With r2SCAN+rVV10, we obtain for Zr5Ga3 [P6_3/mcm] a bulk elastic modulus of 115 GPa.

With r²SCAN, we obtain for Ag3Au3In [P63/m] a bulk elastic modulus of 117 GPa.

With r²SCAN, we obtain for ScReAl [Cmcm] a bulk elastic modulus of 153 GPa.

With r²SCAN, we obtain for Lu17PtAl6O36 [P1] a bulk elastic modulus of 175 GPa.

With r2SCAN+rVV10, we obtain for Li2HfSe2S [Immm] a bulk elastic modulus of 50 GPa.

Calculations on Sc6C3Se2 [C2/m] with r²SCAN yield a bulk elastic modulus of 102 GPa.

With r²SCAN, we obtain for Mg2Rh [I4/mmm] a bulk elastic modulus of 72 GPa.

Calculations on ZrTi2O6 [Pbcn] with r²SCAN yield a bulk elastic modulus of 200 GPa.

Calculations on Ag18Bi5WSe18 [P3] with r2SCAN+rVV10 yield a bulk elastic modulus of 38 GPa.

Calculations on Ga8Te12Se3 [C2/c] with r2SCAN+rVV10 yield a bulk elastic modulus of 28 GPa.

With r2SCAN+rVV10, we obtain for Ga4Al2O9 [P-3c1] a bulk elastic modulus of 246 GPa.

Calculations on Bi16MgNi7O48 [C2/m] with r2SCAN+U yield a bulk elastic modulus of 151 GPa.

With r²SCAN, we obtain for Ir8As23Se [Pm] a bulk elastic modulus of 140 GPa.

Calculations on CsCdAuS2 [Cmme] with r2SCAN+rVV10 yield a bulk elastic modulus of 26 GPa.

Calculations on Sr8Fe8O23 [I4/mmm] with r2SCAN+U yield a bulk elastic modulus of 157 GPa.

With r2SCAN+D4, we obtain for TiTaSe4 [P2/m] a bulk elastic modulus of 37 GPa.

Calculations on MgCr2F12 [R-3] with r2SCAN+rVV10 yield a bulk elastic modulus of 23 GPa.

With r²SCAN, we obtain for Ni2Cu3Ga8 [Cmmm] a bulk elastic modulus of 117 GPa.

Calculations on SmGa2 [P6/mmm] with r2SCAN+rVV10 yield a bulk elastic modulus of 83 GPa.

With r²SCAN, we obtain for MgAlCrO4 [Imma] a bulk elastic modulus of 194 GPa.

With r2SCAN+U+rVV10, we obtain for Magnéli phase V5O9 [P-1] a bulk elastic modulus of 201 GPa.

Calculations on Y4C3 [I-43d] with r²SCAN yield a bulk elastic modulus of 81 GPa.

Calculations on Ni2PtSn4 [R-3m] with r2SCAN+rVV10 yield a bulk elastic modulus of 122 GPa.

Calculations on wurtz-stannite Cu2CdSiS4 with r2SCAN+rVV10 yield a bulk elastic modulus of 84 GPa.

In the lab, PbZrO3 (orthorhombic (I), Pbam) shows a bulk modulus of 154 GPa (Birch-Murnaghan fit with K' fixed at 4, high-pressure X-ray diffraction). Calculations on rhombohedral PbZrO3 [R3m] with r²SCAN yield a bulk elastic modulus of 130 GPa.

With r2SCAN+rVV10, we obtain for ordered ZnSe0.25S0.75 [R3m] a bulk elastic modulus of 78 GPa.

Calculations on Ba6Fe8S15 [I4/m] with r2SCAN+rVV10 yield a bulk elastic modulus of 50 GPa.

As measured, Ti2GeC (P63/mmc) has a bulk modulus of 211 GPa (MAX phase). With r2SCAN+rVV10, we obtain for Ti2GeC MAX phase [P6_3/mmc] a bulk elastic modulus of 170 GPa.

With r²SCAN, we obtain for Zr2TlC MAX phase a bulk elastic modulus of 125 GPa.

With r2SCAN+U, we obtain for Li2MnW2O8 [P-1] a bulk elastic modulus of 110 GPa.

With r²SCAN, we obtain for Bi2O2(SO4) [C2/c] a bulk elastic modulus of 92 GPa.

With r²SCAN, we obtain for Sc4Co7Ge6 [Im-3m] a bulk elastic modulus of 143 GPa.